Simulation summary

Compound, System, Theory, Remark, Bader electron transfer ΔN (defect → bottom-electrode atoms), Number of electrons donated by the defect to the top electrode's own atoms (Bader analysis), Bader charge on the moved O atom [e], Depth of the moved O beyond the electrode's first metal plane [Å]
a shorted capacitor of polar (Pca21) Hf0.5Zr0.5O2 (001) between V-ended VN(111) electrodes, "8 cation planes thick, ordered alloy, rock-salt VN strained to fit the film, abrupt single-domain model, polarization counted from cubic fluorite, polarized from bottom to top, with one O moved from the film's outermost layer into the electrode at the bottom interface, one per 79 Å², neutral cell", r²SCAN+rVV10, not checked against measurements; an electrode reconstructed; the defect may be spread over several sites, 0.21, -0.10, -1.31, 1.05